Compound	Space group	Theory	Remark	Heat of formation [eV/atom]	expt.
InAg2Sb	P-6m2	PET-MAD-S 1.6 (machine-learned potential)	-	0.0	-
Sr3SnTe4	Pm-3m	DFT (r2SCAN)	-	-1.6	-
NiPtAl	I4mm	BLYP	-	-0.6	-
Ta2MoN3	P-6m2	DFT (r2SCAN)	doubtful: it includes the strain energy of another functional's geometry	-1.0	-
rubidium hexachloroplumbate	Fm-3m	DFT (PBE)	doubtful: it includes the strain energy of another functional's geometry	-1.3	formation enthalpy -1293 kJ/mol (single crystal, 298 K)
SrGe2	P-3m1	DFT (LDA)	-	-0.6	-
HfMoTi2N4	P4mm	r2SCAN+SOC	doubtful: it includes the strain energy of another functional's geometry	-1.5	-
ordered BaTe0.75S0.25	Pm-3m	r2SCAN+D3(BJ)	-	-2.2	-
ordered ZnS0.5Se0.5	P-6m2	MACE-MPA-0 (machine-learned potential)	-	-0.4	-
Nb2CIn MAX phase	P63/mmc	DFT (PBE)	-	-0.5	-
Ba2MgWSe6	Fm-3m	TPSS	doubtful: it includes the strain energy of another functional's geometry	-1.1	-
YScIn2N4	P4mm	DFT (LDA)	doubtful: it includes the strain energy of another functional's geometry	-1.1	-
CaBGeH	P3m1	DFT (LDA)	-	-0.4	-
TaAgCo2	P4/mmm	DFT (PBEsol)	-	0.0	-
Heusler HfNi2Sn	-	MACE-MPA-0 (machine-learned potential)	-	-0.5	-
AuCuGe2	P-3m1	DFT (PBE)	-	0.0	-